Computed values

| formula | space group | case | theory | remark | result | lab value |
|---|---|---|---|---|---|---|
| zinc-blende CdTe | F-43m | - | LDA | - | Hill-averaged shear modulus G_H 15.01 GPa; VRH Young's modulus 40.63 GPa; elastic stiffness c11 58.27 GPa; elastic stiffness c12 40.01 GPa; elastic stiffness c44 20.96 GPa | shear modulus 13.9 GPa (polycrystal), Young's modulus 36.5 GPa (polycrystal, 298 K, hot-pressed Irtran), C11 53.51 GPa (zincblende, 298 K), C12 36.81 GPa (zincblende, 298 K), C44 20.44 GPa (single crystal, 293 K, ultrasonic) |
| RbLiTaNbO6 | R3 | on the lattice of KLiTaNbO6 | MACE-MPA-0 (machine-learned potential) | doubtful | Hill-averaged shear modulus G_H 34.67 GPa; VRH Young's modulus 95.70 GPa; Voigt-Reuss-Hill Poisson ratio ν_VRH 0.380 | - |
| Sc3Y2N5 | No. 139 | - | PET-OMat-S+D3(BJ) (machine-learned potential) | - | Hill-averaged shear modulus G_H 140.1 GPa; VRH Young's modulus 333.7 GPa; elastic stiffness c11 365.3 GPa; elastic stiffness c12 87.25 GPa; elastic stiffness c13 84.78 GPa; elastic stiffness c33 374.2 GPa | - |
| CrFe4 | C2/m | - | MEAM (force field) | - | Hill-averaged shear modulus G_H 85.50 GPa; VRH Young's modulus 221.3 GPa | - |